Computed values

With DFT (PBEsol), we obtain for Ag$_{2}$S$_{3}$SeSnSr [P2$_{1}$] a median energy of the optical transitions of 4.149 eV and an energy relative to the P1 order of -1.016 meV/atom.
Calculations on OZn [F$\bar{4}$3m] with HSE06+BSE yield a median energy of the optical transitions of 7.830 eV.
Calculations on Cu$_{3}$LiTe$_{4}$Zr [P$\bar{4}$3m] ([001]–[110] shear strain: +3.6%) with DFT (PBEsol) yield a median energy of the optical transitions of 3.663 eV, an energy relative to the unstrained cell of 1.440 meV/atom and a shear stress of 0.510 GPa.
With rev-vdW-DF2, we obtain for HfS$_{3}$Se$_{3}$Zr$_{2}$ [R3] a median energy of the optical transitions of 2.564 eV.
With SCAN, we obtain for Mg2In2O5 [P63/mmc] a median energy of the optical transitions of 8.535 eV.
With DFT (PBEsol), we obtain for Ca$_{4}$HfO$_{8}$Pt [P2/m] a median energy of the optical transitions of 7.491 eV.
With TPSS, we obtain for Hf$_{2}$O$_{8}$SnZr [P$\bar{4}$2m] a median energy of the optical transitions of 8.412 eV.
Calculations on F$_{5}$HHfK$_{2}$ [Amm2] (pressure: 16 GPa) with rSCAN yield a median energy of the optical transitions of 13.43 eV.
Calculations on ordered Sn$_{1.5}$Si$_{1.5}$N$_{4}$ [Pm] with DFT (PBEsol) yield a median energy of the optical transitions of 7.317 eV.
Calculations on Cs$_{2}$FGaH$_{4}$ [P4/mmm] with HSE06+BSE yield a median energy of the optical transitions of 6.263 eV.
With DFT (PBEsol), we obtain for Na$_{2}$Se$_{5}$ [C2/m] a median energy of the optical transitions of 1.974 eV.
Calculations on AlAuSe$_{4}$Ti [I$\bar{4}$] with r2SCAN meta-GGA yield a median energy of the optical transitions of 3.113 eV.
Calculations on AgCs$_{2}$F$_{6}$Sb [Fm$\bar{3}$m] with DFT (PBEsol) yield a median energy of the optical transitions of 8.402 eV.
With r2SCAN meta-GGA, we obtain for ordered Ga$_{0.4}$Al$_{0.6}$P [Cm] (uniaxial [100] strain of -0.75%) a median energy of the optical transitions of 5.123 eV, an energy relative to the unstrained cell of 0.622 meV/atom and a uniaxial stress, positive in tension of -1.235 GPa.
Calculations on BeHg$_{3}$S$_{3}$Te [Amm2] with r2SCAN meta-GGA yield a median energy of the optical transitions of 3.939 eV.
Calculations on TlVF8 [Amm2] (on the lattice of TlNbF8) with DFT (PBEsol) yield a median energy of the optical transitions of 5.402 eV.
Calculations on BiIn$_{2}$LaSe$_{4}$ [P2/m] (biaxial ε$_{∥}$ = -1.2%, (010) plane) with HSE06 hybrid DFT yield a median energy of the optical transitions of 3.185 eV.
Calculations on Al$_{2}$MgO$_{6}$Sn [P$\bar{3}$m1] with TM yield a median energy of the optical transitions of 9.164 eV.
Calculations on orthorhombic OPb (uniaxial [010] strain of +2%) with AK13 yield a median energy of the optical transitions of 6.102 eV.
Calculations on AgH$_{4}$NO$_{4}$W [I$\bar{4}$] with rev-vdW-DF2 yield a median energy of the optical transitions of 8.046 eV.
Calculations on 4H-S$_{2}$Sn (uniaxial [11$\bar{2}$0] strain of +2%) with DFT-LDA yield a median energy of the optical transitions of 5.021 eV.
Calculations on Ruddlesden-Popper Ba2SnO4 [I4/mmm] with r2SCAN meta-GGA yield a median energy of the optical transitions of 9.010 eV.
Calculations on CdSSeSn [P2/m] (biaxial ε$_{∥}$ = -0.8%, (001) plane) with r2SCAN meta-GGA yield a median energy of the optical transitions of 3.182 eV, an energy relative to the unstrained cell of 1.017 meV/atom and a mean in-plane stress, positive in tension of -0.762 GPa.
With TASK, we obtain for GeO [P4/nmm] a median energy of the optical transitions of 6.658 eV.